DFT results

compound & space group & system & functional & remark & result \\
\hline
Li8SnO6 & R-3 & - & GGA-PBEsol & - & ε(0) 11 \\
wurtzite chromium(II) selenide & - & - & GGA-PBE & - & net magnetization 2.0 Bohr magnetons per atom \\
monoclinic WMo$_{6}$CrN$_{8}$ & Pm, monoclinic & - & PET-OMat-S (machine-learned potential) & - & G$_{VRH}$ 192.2 GPa; Young's modulus (Voigt–Reuss–Hill average) 486.6 GPa \\
trigonal Zn$_{2}$SeTe & P3m1, trigonal & - & PBE+D3(BJ) & - & cell volume per atom 26 Å^3/atom \\
cubic Ba$_{2}$YTaO$_{6}$ (barium yttrium tantalate) & Fm$\bar{3}$m, cubic & - & PET-OMAD-S (machine-learned potential) & without LO-TO splitting & maximum zone-center phonon frequency (no LO-TO splitting) 806 cm^-1 \\
cubic Al$_{4}$P$_{3}$N & P$\bar{4}$3m, cubic & - & SevenNet-l3i5 (machine-learned potential) & without LO-TO splitting & maximum zone-center phonon frequency (no LO-TO splitting) 488 cm^-1 \\
monoclinic CdSbS$_{2}$Br & C2/m, monoclinic & uniaxial strain ∥ [100]: -3% & PET-MAD-S 1.6 (machine-learned potential) & - & total energy per atom referenced to zero strain 3.046 meV/atom; uniaxial stress σ (positive in tension) -1.288 GPa \\
tetragonal CsErSe4 & No. 125 & -1.6% uniaxial strain parallel to [001] & GGA-PBEsol & not the ground state & mean strain normal to the load axis 0.298 % \\
In2GaAlS5O & Cm & - & WC & doubtful: it includes the strain energy of another functional's geometry & heat of formation -0.9 eV atom⁻¹ \\
orthorhombic ZrMo$_{3}$Fe$_{3}$Sn$_{6}$ & Cmm2, orthorhombic & cell parameters taken from ZrMo$_{3}$Fe$_{3}$Ge$_{6}$ & GGA-PBE & - & average nearest-neighbor distance ⟨d$_{NN}$⟩ 2.608 Å; mean first-shell distance at the Sn site 2.657 Å \\
tetragonal V$_{6}$Cu$_{2}$CO & P4/mmm, tetragonal & - & MACE-MPA-0 (machine-learned potential) & - & cell volume per atom 13 Å^3/atom \\
antiperovskite Sc$_{3}$InN & - & - & DFT-LDA & - & heat of formation -1.4 eV atom⁻¹ \\
orthorhombic YF$_{3}$ (yttrium trifluoride) & Pnma, orthorhombic & under biaxial strain of +4.5% in the (001) plane & mBJ & - & theoretical minimum direct band gap 8.795 eV \\
rhombohedral Ag$_{3}$Au$_{3}$Sb$_{2}$ & R3m, rhombohedral & at 16 GPa & GGA-PBEsol & - & lattice parameter a 4.586 Å; unit cell dimension c 22.46 Å; crystal density 14.10 g/cm3; average nearest-neighbor distance ⟨d$_{NN}$⟩ 2.794 Å; shortest Ag–neighbor distance in the first coordination shell 2.778 Å; d$_{max}$ from Ag to its first coordination shell 3.244 Å \\
cubic SiSb & Fm$\bar{3}$m, cubic & - & r2SCAN meta-GGA & - & mean density of states in a window of roughly ±0.2 eV centred on E$_{F}$ 0.388 states/eV per atom; mean Fermi velocity ⟨v$_{F}$⟩ 14.79 10⁵ m/s \\
monoclinic RbAlPBr & Cc, monoclinic & (100) plane strained biaxially by +1.5%, remaining dimensions unchanged & GGA-PBEsol & - & average nearest-neighbor distance ⟨d$_{NN}$⟩ 2.663 Å; shortest Rb–neighbor distance in the first coordination shell 3.535 Å; d$_{max}$ from Rb to its first coordination shell 3.896 Å \\
Sn5Ge3O8 & Imm2 & +2.25% biaxial strain in the (001) plane & rVV10 & - & electron effective mass 0.30 m_e \\
rhombohedral SnSi$_{4}$C$_{5}$ & R3m, rhombohedral & - & LAK & - & theoretical VBM–CBM gap 1.6 eV \\
Sc3Zn & Pm-3m & - & PET-OMat-S (machine-learned potential) & - & bulk elastic modulus 56 GPa \\
tetragonal Ti$_{2}$Nb$_{2}$Co$_{5}$Ni & P4/mmm, tetragonal & uniaxial strain ∥ [110]: -0.75% & GGA-PBE & - & mean strain normal to the load axis 0.248 % \\
rhombohedral InLiH$_{2}$F$_{2}$ & R3m, rhombohedral & at 4 GPa & GGA-PBEsol & - & electron effective mass 0.48 m_e \\
RuNiSi4 & R-3m & at 12 GPa & PW91 & - & mean density of states in a window of roughly ±0.2 eV centred on E$_{F}$ 0.320 states/eV per atom \\
A15 Ti3Ir & Pm-3n & -2.4% uniaxial strain along [111] & r2SCAN meta-GGA & - & mean density of states in a window of roughly ±0.2 eV centred on E$_{F}$ 1.139 states/eV per atom; total energy per atom referenced to zero strain -1.490 meV/atom; uniaxial stress σ (positive in tension) -0.576 GPa \\
tetragonal PbBiSbTe$_{4}$ & I$\bar{4}$m2, tetragonal & - & PET-OMat-S (machine-learned potential) & - & cell volume per atom 36 Å^3/atom \\
trigonal Ga$_{3}$AsSb$_{2}$ & P3m1, trigonal & - & r2SCAN meta-GGA & doubtful & mean density of states in a window of roughly ±0.2 eV centred on E$_{F}$ 0.016 states/eV per atom \\
rhombohedral Ga$_{4}$NP$_{2}$As & R3m, rhombohedral & - & GGA-PBE & - & heat of formation -0.2 eV atom⁻¹ \\
rhombohedral Cd$_{3}$Hg$_{4}$S$_{4}$Se$_{3}$ & R3m, rhombohedral & - & Stillinger-Weber (force field) & - & lowest optical-branch frequency at the BZ center (negative for an imaginary mode) 24.62 cm^-1 \\
HfZrTi2N4 & R3m & - & WC & - & mean density of states in a window of roughly ±0.2 eV centred on E$_{F}$ 0.353 states/eV per atom \\
monoclinic In$_{2}$Ga$_{5}$P$_{2}$Sb$_{5}$ & Cm, monoclinic & - & PET-OMat-S (machine-learned potential) & - & heat of formation -0.1 eV atom⁻¹ \\
rhombohedral Pb$_{2}$CGe & R3m, rhombohedral & - & optB86b-vdW & - & heat of formation 1.0 eV atom⁻¹ \\
rhombohedral Pb$_{2}$ZrSnO$_{6}$ & R3m, rhombohedral & - & PW91 & - & heat of formation -2.1 eV atom⁻¹ \\
trigonal CaAgGaSb$_{2}$ & P3m1, trigonal & under biaxial strain of -2% in the (0001) plane & GGA-PBEsol & - & cell volume per atom 25 Å^3/atom \\